When an N atom (in C7H11NZr; bonded to 2 C and Zr; accepting an H bond from O) of the adsorbed product of the step O-Zr(C5H5)(NMe2)2* + H → O-Zr(C5H5)(NMe2)* + HNMe2 (earlier: ZrCp(NMe2)3 binds at O-H and loses NMe2 as HNMe2) on (101)-oriented α-cristobalite SiO2 with a single-silanol surface concentration of 4.9 × 10¹⁴ cm⁻² (adsorption density 0.61 nm⁻²) is calculated with HSE06 ΔSCF on r2SCAN+rVV10 geometries (remark: its lab check passed, but had no case like this; the product may have lower forms), the core-level N 1s binding energy (from the vacuum level of the adsorbate-free surface, calibrated to one measured line) is 402.94 eV. We ran r2SCAN ΔSCF on r2SCAN+rVV10 geometries on an N atom (bonded to 2 C, and to Al of the surface) of intact adsorbed pyridine on a-Al2O3 with OH coverage of 7.2 nm⁻² (adsorption density 0.90 nm⁻²) (remark: one small patch, and a learned potential made the glass; the surface is metastable, as it has a lower form) and found that its core-level N 1s binding energy (from the vacuum level of the adsorbate-free surface, calibrated to one measured line) is 405.54 eV. We ran PBEsol ΔSCF on r2SCAN+rVV10 geometries on an N atom (bonded to 2 C and In, and to In of the surface) of intact adsorbed In(NMe2)3 on bare, unpassivated amorphous InGaZnO4 (adsorption density 0.86 nm⁻²) (remark: its lab check passed, but had no case like this; one small patch, and a learned potential made the glass) and found that its core-level N 1s binding energy (from the vacuum level of the adsorbate-free surface, calibrated to one measured line) is 404.24 eV. When an N atom (bonded to 2 C and Si, and to Hf of the surface; one of 2 alike) of intact adsorbed SiMe2(NMe2)2 on fluorinated monoclinic HfO2(-111), with 18.3 F per nm² (coverage 0.76 per nm²) is calculated with HSE06 ΔSCF on r2SCAN+rVV10 geometries (remark: its lab check passed, but had no case like this; the surface is metastable, as it has a lower form; a bond of the surface opens), the core-level N 1s binding energy (from the vacuum level of the adsorbate-free surface, calibrated to one measured line) is 406.73 eV. We ran HSE06 ΔSCF on r2SCAN+rVV10 geometries on an N atom (in AlCl2H5HfN3; bonded to H, Al and Hf; donating an H bond to N) of the adsorbed product of the step Hf-N-H* + AlCl3 → Hf-N-AlCl2* + HCl (earlier: HfCl4 binds at N-H and loses Cl as HCl, then NH3 replaces the grafted group's Cl with NH2, releasing HCl (three times)) on β-Si3N4(0001) with 6.0 NH2 and 6.0 NH per nm² (coverage 0.67 per nm²) (remark: its lab check passed, but had no case like this; the product may have lower forms) and found that its core-level N 1s binding energy (from the vacuum level of the adsorbate-free surface, calibrated to one measured line) is 399.65 eV and its core-level N 1s binding-energy shift (relative to the substrate's own line) is -0.79 eV. When a surface N atom (bonded to 2 H and Al, and to Al of the adsorbate; donating an H bond to N; level with the adsorbate-free surface's top heavy atom) beside the adsorbed product of the step N-H* + N-AlEt2* → (N)2AlEt* + C2H6 (earlier: AlEt3 monomer binds at N-H and loses Et as C2H6) on AlN(10-10), with one NH2 on each top Al and one H on each top N (coverage 1.08 per nm²) is calculated with r2SCAN ΔSCF on r2SCAN+rVV10 geometries (remark: its lab check passed, but had no case like this; the product may have lower forms), the core-level N 1s binding energy (from the vacuum level of the adsorbate-free surface, calibrated to one measured line) is 402.89 eV, the core-level N 1s binding-energy shift (relative to the substrate's own line) is 2.02 eV, the initial-state part of the N 1s shift (relative to the substrate's own line) is 0.93 eV and the final-state (screening) part of the N 1s shift (relative to the substrate's own line) is 1.09 eV. When bare GaN(10-10) is calculated with r2SCAN ΔSCF on r2SCAN+rVV10 geometries (remark: its lab check passed, but had no case like this), the core-level N 1s binding energy (interior line, about 5 Å deep, from the vacuum level, calibrated to one measured line) is 401.79 eV. We ran PBEsol ΔSCF on r2SCAN+rVV10 geometries on an N atom (bonded to H, 2 C and Hf) of intact adsorbed Hf(NMe2)4 on Ru(0001), with a full layer of H in fcc hollows (coverage 0.99 per nm²) (remark: its lab check passed, but had no case like this; partly dissociated, with a bond stretched by over 18%; a bond of the surface opens) and found that its core-level N 1s binding energy (from the Fermi level, calibrated to one measured line) is 399.31 eV.